Ba2Ge5Si (Amm2) | r²SCAN+rVV10 | total magnetic moment per atom: 0.00 μB/atom
Cs4S5Te (P1, no. 1) | DFT (r2SCAN) | total magnetic moment per atom: 0.00 μB/atom
BaClN3 (P21/m, no. 11) | r²SCAN+rVV10 | total magnetic moment per atom: 0.00 μB/atom
BaCuTeF (P21/m) | DFT (r2SCAN) | total magnetic moment per atom: 0.00 μB/atom
Ba2MgP2 (Ibam) | r²SCAN+rVV10 | total magnetic moment per atom: 0.00 μB/atom
Hf3MgN4 (Pm-3m, no. 221) | DFT (r2SCAN) | total magnetic moment per atom: 0.00 μB/atom
Bi3CuMg2Pt3 (P3m1, no. 156) | r²SCAN+rVV10 | total magnetic moment per atom: 0.00 μB/atom
Yb2Pd2In (P4/mbm) | DFT (r2SCAN) | total magnetic moment per atom: 0.00 μB/atom
Mo3Si3Ti2 (I4/m, no. 87) | r²SCAN+rVV10 | total magnetic moment per atom: 0.00 μB/atom
BiBr2CsF2 (P4/mmm, no. 123) | DFT (r2SCAN) | total magnetic moment per atom: 0.00 μB/atom
ThTcH4 (P-6m2) | DFT (r2SCAN) (remark: the magnetic order is undecided) | total magnetic moment per atom: 0.07 μB/atom
SbTa2Ti3 (P4/mmm, no. 123) | DFT (r2SCAN) | total magnetic moment per atom: 0.00 μB/atom
H3Hf4 (R-3m, no. 166) | DFT (r2SCAN) | total magnetic moment per atom: 0.00 μB/atom
SrYAgS3 (C2/m) | DFT (r2SCAN) | total magnetic moment per atom: 0.00 μB/atom
Ba4GeTe2 (Cmcm, no. 63) | DFT (r2SCAN) | total magnetic moment per atom: 0.00 μB/atom
Li5Pd4Zn2Ga7 (P-3m1) | DFT (r2SCAN) | total magnetic moment per atom: 0.00 μB/atom
BaLaAgCl6 (P3) | r²SCAN+rVV10 | total magnetic moment per atom: 0.00 μB/atom
Sr2H2(BH4)I (R3m) | DFT (r2SCAN) | total magnetic moment per atom: 0.00 μB/atom
ClGaTe (Pnnm, no. 58) | r²SCAN+rVV10 | total magnetic moment per atom: 0.00 μB/atom
DyOs2Ta (Fm-3m, no. 225) | DFT (r2SCAN) (remark: 4f moments left out) | total magnetic moment per atom: 0.00 μB/atom
Si2B3ON5 (Cm) | DFT (r2SCAN) | total magnetic moment per atom: 0.00 μB/atom
K2NbSbO6 (R-3m) | DFT (r2SCAN) | total magnetic moment per atom: 0.00 μB/atom
ClO2Tl5 (Pm, no. 6) | hybrid DFT (HSE06) | total magnetic moment per atom: 0.00 μB/atom
Li6O4Zn (P42/nmc, no. 137) | r²SCAN+rVV10 | total magnetic moment per atom: 0.00 μB/atom